PET-MAD (a learned potential) gives the second variant of the (10$\bar{1}$5) grain boundary in ruthenium with the atom at its most crowded site removed an E$_{seg}$ per defect of -0.732 eV, a grain boundary energy of 2.41 J/m² and an excess volume of 0.390 Å.

a tunnelling model on r2SCAN (VASP, relaxed, force limit: 0.01) gives the carbon dopant on germanium site 17 (surrounded by 5 Ti, 1 Ge and 3 Si) in an amorphous Ti$_{0.50}$(Si,Ge)0.50 contact layer on Si$_{0.5}$Ge$_{0.5}$ (wide sample 3) a log base 10 of the area-specific contact resistance in Ω cm² of -9.01.

BEEF-vdW (VASP) gives oxygen on Pd(111) at -1.5% strain an adsorption energy of oxygen at a coverage of 1/4 ML of -1.01 eV and a work-function change Δφ at 1/4 monolayer of 0.60 eV.

r2SCAN (VASP, relaxed) gives sample 4 of the junction between Si$_{0.5}$Ge$_{0.5}$ and amorphous Ti$_{0.33}$(Si,Ge)0.67 with Sb in place of Ge (atomic layer 3, site 4, first coordination shell: 1 Ti, 1 Ge, 3 Si) an E$_{seg}$ relative to the bulk of -0.388 eV, an n-SBH change of -0.203 eV and a dopant-induced volume change ΔV of 4.50 Å^3.